First-principles data

chalcopyrite MgP₂Sn was studied in Boltzmann equation in r²SCAN+rVV10, where its off-diagonal share of the lattice thermal conductivity at 300 K from r2SCAN Boltzmann transport equals 0.71 %, its κL,max/κL,min at 300 K (r2SCAN, BTE) equals 1.13, its lattice contribution to the thermal conductivity along the least conducting axis at 300 K, calculated by solving the BTE with the r²SCAN functional equals 17.92 W m-1 K-1, its average phonon broadening relative to mode frequency at 300 K from the BTE with the r2SCAN functional equals 0.75 % and its r2SCAN BTE lattice thermal conductivity at 300 K, averaged over x, y and z equals 18.70 W m-1 K-1.